Within HSE06, the (100) surface of UIr2Ge2 (P4/nmm) (8.3 Å film) (remark: not the ground state; doubtful: it includes the strain energy of another functional's geometry) is found to have a γ_surf of 1.6 J/m2.
Within MS1, BaPb4Te2S3 (Imm2) (remark: doubtful: it includes the strain energy of another functional's geometry) is found to have an energy relative to the composition-weighted average of BaPb₄Te₅ and BaPb₄S₅ in their Immm forms of 35.75 meV atom⁻¹.
Al substituting for Ge in Cs2GeF2Cl4 (I4/mmm) (1 in 4) was studied in r2SCAN, where its lattice constant a equals 6.921 angstrom, its c-axis lattice parameter equals 10.50 angstrom, its mean distance between the dopant and its 2 nearest neighbours equals 1.743 angstrom and its change in cell volume per atom equals -1.755 %.
a (1 1 0)-oriented Ti₄TaAl₅ surface (P4/mmm) (film thickness 5.9 Å) was studied in HSE06, where its density of electronic states g(E) within roughly 0.2 eV on either side of the Fermi level equals 0.655 states/eV per atom.
Within HSE06, MnFe6Ga (P-6m2) (remark: doubtful) is found to have an enthalpy of formation of 0.0 eV/atom.
F substituting for O (site 3 of 4) in PdCuP2O7 (C2) (1 in 21) was studied in PBEsol (remark: not the ground state; doubtful: the average over energy may be far from the value at the Fermi level itself, and can even change the other way), where its density of electronic states g(E) within roughly 0.4 eV on either side of the Fermi level equals 0.180 states/eV per atom and its degree of spin polarisation around E_F equals -69.75 %.
Mo₂VSe₅Te (Cm) was studied in HSE12s, where its magnetization M equals 0.1 μB per atom.
Within r²SCAN+rVV10, Ni₂CuTeS₅ (Cm) (remark: doubtful: it includes the strain energy of another functional's geometry) is found to have an enthalpy of formation of -0.3 eV/atom.